rhombohedral ordered Cd0.5Zn0.5Se(11-20) surface (R3m, No. 160), thickness t = 4.1 Å / revPBE (remark: doubtful: it includes the strain energy of another functional's geometry) / surface energy 0.17 J/m2
tetragonal ordered Si0.5Ge0.5O2(110) surface (I4_1md, No. 109), thickness t = 4.3 Å / PBE / theoretical band-gap energy 3.21 eV
orthorhombic ordered W0.5Mo0.5O2 (Cmmm, No. 65) / PBEsol / unit cell dimension a 6.954 Å / length of lattice vector b 6.981 Å / c-axis length 2.687 Å / volumetric mass density 8.754 g/cm³ / mean distance to the closest neighbouring atom 1.961 Å / minimum interatomic distance 1.945 Å
triclinic ordered Sn0.25Ge0.25Si0.5O2 (P1, No. 1) / r2SCAN / unit cell dimension a 5.001 Å / length of lattice vector b 5.018 Å / c-axis length 7.234 Å